GGA-PBEsol gives neutral interstitial Cu in trigonal BaTlO<sub>6</sub>I (P312) (supercell size: 27 atoms) a cell spin magnetic moment of 1 μB and a highest spin magnetic moment among all atomic sites of 0.547 μB.
HSE gives the (11-20) surface of MgCd2S2Te (P3m1) (6.4 Å film) an ionization potential of 6.0 eV.
r2SCAN+SOC gives Ga substituting for Si in SrRhGeSi2 (I4mm) (1 in 10) an average DOS within approximately ±0.4 eV of the Fermi level of 0.374 states/eV per atom.
GGA-PBEsol predicts that a neutral Au monovacancy in tetragonal Ba<sub>2</sub>Au (I4/mcm) (Ba-rich case, periodic cell with 24 atoms) has a formation energy E<sub>f</sub> of 0.1 eV.
GGA-PBEsol gives Sn on the As site in tetragonal CaRu<sub>2</sub>As<sub>2</sub> (I4/mmm) (1 of 10 replaced) an average DOS within approximately ±0.4 eV of the Fermi level of 0.379 states/eV per atom.
HSE predicts that orthorhombic GaB<sub>2</sub>P<sub>3</sub> (100) (Imm2) (6.7 Å thick film) has an average distance from each atom to its closest neighbor of 2.001 Å, a vertical distance between the film's topmost and bottommost nuclei of 5.590 Å and a shortest interatomic distance of 1.920 Å.
MS1 predicts that GeBiSbTe4 (Pm) (remark: doubtful: the gap is so narrow that the bands may be inverted) has a hole effective mass (harmonic mean over directions) of 0.338 m0.
GGA-PBEsol gives cubic Cu<sub>3</sub>CoSe<sub>4</sub> (P-43m) an average DOS within approximately ±0.4 eV of the Fermi level of 0.802 states/eV per atom, a near-E<sub>F</sub> spin polarization of -3.50 %, a highest spin magnetic moment among all atomic sites of 1.297 μB, a magnetocrystalline anisotropy energy (MAE, easy axis positive) of 0.000 meV/atom, a MAE density (easy axis if positive) of 0.000 MJ/m³ and an orbital magnetic moment of the most magnetic element of 0.117 μB.